{"formula": "ScZr", "sg": "P6̄m2, #187", "xc": "r2SCAN", "surface energy of the most stable facet and termination [J m⁻²]": 1.20, "work function of the most stable termination of the lowest-energy surface [eV]": 3.91}
{"formula": "NaScTiO₄", "sg": "Pmc2₁, #26", "xc": "r2SCAN", "optical dielectric constant calculated with r2SCAN": 4.59}
{"formula": "monoclinic lanthanum phosphate", "xc": "r2SCAN+rVV10", "theoretical density [g/cm^3]": 5.10, "formation energy with respect to competing phases [meV atom⁻¹]": -198, "cohesive energy of the solid [eV/atom]": 6.55, "measured": "density = 5.08 g/cm³ (monazite, calculated from cell)"}
{"formula": "Ag2BiCuSe4", "sg": "I-42m", "case": "(114) surface", "xc": "r2SCAN+rVV10", "remark": "perhaps lowered by a distortion", "surface energy γ [J m⁻²]": 0.4}
{"formula": "CaGaN", "sg": "P4/nmm, #129", "case": "(001) face", "xc": "r2SCAN", "r2SCAN molecular adsorption energy of H₂ [eV]": -0.07}
{"formula": "La₂Ti₂O₇ (lanthanum dititanate)", "sg": "Cmc2₁, #36", "xc": "HSE06", "calculated band gap [eV]": 4.5, "measured": "La2Ti2O7 (monoclinic perovskite, P21): band gap = 3.8 eV"}
{"formula": "NiV9O15", "sg": "P-1", "case": "(211) surface", "xc": "r2SCAN", "work function Φ [eV]": 3.9}
{"formula": "In₂V₂O₇", "sg": "C2/m, #12", "xc": "r2SCAN+rVV10", "theoretical density [g/cm^3]": 5.07, "formation energy with respect to competing phases [meV atom⁻¹]": 32, "cohesive energy of the solid [eV/atom]": 5.49}
{"formula": "PbNi7C32O32", "sg": "P1", "xc": "r2SCAN+rVV10", "maximum magnetic moment on an individual atom [μB]": 0.13, "saturation magnetisation μ_0M_s [T]": 0.00, "min(E_non-FM) − E_FM [meV per magnetic atom]": 30}
{"formula": "CrB-type niobium monoboride", "sg": "Cmcm, #63", "xc": "r2SCAN+rVV10", "elongation of the crystal's equilibrium form": 1.03, "Wulff shape flatness": 1.05, "Wulff area fraction of the main facet family [%]": 35, "weighted surface energy γ̄ (Wulff shape) [J m⁻²]": 3.64, "E_form (5 nm NP) [eV/atom]": -0.540, "sphericity of the Wulff shape": 0.95}
{"formula": "Y₃MnAu₅", "sg": "R3̄, #148", "xc": "r2SCAN+rVV10", "remark": "the magnetic order is undecided", "net magnetic moment μ [Bohr magnetons per atom]": 0.5}
{"formula": "Rh₂CdGe", "sg": "Fm3̄m, #225", "xc": "r2SCAN", "E_form [eV/atom]": -0.3}
{"formula": "NdCo₉Ga₄", "sg": "I4/mcm, #140", "case": "(001) face", "xc": "r2SCAN", "work function Φ [eV]": 3.6}
{"formula": "La₂NiSn₄", "sg": "Amm2, #38", "case": "(115) face, nonmagnetic calculation", "xc": "r2SCAN", "surface energy γ [J m⁻²]": 0.9}
{"formula": "α-B2O3", "sg": "P3121", "case": "(01-11) surface", "xc": "PET-MAD, on structures that it relaxed and DFT didn't", "remark": "on (01−11), with the saddle 0.21 eV below the gas", "activation energy for dissociative chemisorption of H₂O(g) (ML potential energies and geometries) [eV]": 0.00}
{"formula": "BaZn₂O₃", "sg": "Immm, #71", "xc": "HSE06", "minimum vertical separation between the two lowest conduction bands near the CBM (HSE06, up to 5 eV) [eV]": 2.03}